DFT results

Compound; Symmetry; System; Functional; Result
ScCuSSe; P3m1; -; DFT-r2SCAN; "min. optical phonon freq. at Γ (imag. as negative) 86.84 cm⁻¹; average lattice thermal conductivity at 300 K 2.827 W m-1 K-1; lattice thermal conductivity perpendicular to the c axis at 300 K 3.111 W m-1 K-1; c-axis lattice thermal conductivity at 300 K 2.260 W m-1 K-1; κ_l,avg (300 K, no isotope scattering) 2.837 W m-1 K-1"
Ga₂GeS; R3̄m; lattice parameters set to Sc₂GeS values; DFT (LDA); min. optical phonon freq. at Γ (imag. as negative) 66.93 cm⁻¹
NaAg2BiBr4Cl2; P1; -; PET-OMat-S (machine-learned potential); formation energy from the elements -0.95 eV atom⁻¹
RhCu₂Al; P4/mmm; -; DFT-r2SCAN; "mass density 8.519 g/cm³; avg. NN distance r_NN 2.526 Å; a-axis length 3.573 Å; lattice parameter c 3.924 Å; mean bond length between the Rh site and its 12 nearest neighbours 2.611 Å"